{"formula": "tetragonal MoReO6", "sg": "P4/mnc", "xc": "r²SCAN+rVV10", "remark": "doubtful", "DOS within ~0.4 eV of EF [states/eV per atom]": 0.143}
{"formula": "trigonal TaCr3CN3", "sg": "P3m1", "xc": "PBEsol", "volume per atom [A^3/atom]": 9}
{"formula": "tetragonal GaSc2YN4", "sg": "I4/mmm", "xc": "PET-OMat-S (machine-learned potential)", "remark": "without LO-TO splitting", "top zone-centre optical mode [cm⁻¹]": 508}
{"formula": "Ir2P", "sg": "Fm-3m", "xc": "PBEsol", "E_form [eV/atom]": -0.4}
{"formula": "trigonal SnCuAg2", "sg": "P3m1", "xc": "MACE-MPA-0 (machine-learned potential)", "B0 [GPa]": 67}
{"formula": "monoclinic Cu2NiAg", "sg": "Cm", "xc": "r2SCAN", "DOS within ~0.2 eV of EF [states/eV per atom]": 0.489, "mean magnitude of the group velocity on the Fermi surface [10⁵ m/s]": 5.370}
{"formula": "monoclinic SnGe", "sg": "Pm", "case": "shear strain of +2.25% between the [010] and [001] directions", "xc": "MACE-MPA-0 (machine-learned potential)", "energy relative to the unstrained structure [meV per atom]": 0.733, "shear component of the stress tensor [GPa]": 0.362}
{"formula": "trigonal OsTiSb", "sg": "P31m", "xc": "r2SCAN", "DOS within ~0.2 eV of EF [states/eV per atom]": 0.538}
{"formula": "Cu4ClI3", "sg": "Cm", "case": "at 2 GPa", "xc": "GFN1-xTB (tight binding)", "conduction-band effective mass [m₀]": 0.22}
{"formula": "rhombohedral LiAgSb2F12", "sg": "R-3m", "xc": "PBE", "remark": "doubtful: it includes the strain energy of another functional's geometry", "E_form [eV/atom]": -2.3}
{"formula": "C14 Laves phase Fe2Nb", "sg": "P63/mmc", "case": "ferromagnetic configuration", "xc": "r2SCAN", "net magnetic moment μ [μB per atom]": 1.5}
{"formula": "TaAs", "sg": "I41md", "xc": "BLYP", "calculated E_gap [eV]": 0.0}